- PbTi2SnO6 in P4/mmm: LDA (remark: doubtful: it includes the strain energy of another functional's geometry) heat of formation -2.6 eV atom⁻¹
- B32 InLi: RPBE (remark: doubtful: it includes the strain energy of another functional's geometry) heat of formation -0.2 eV atom⁻¹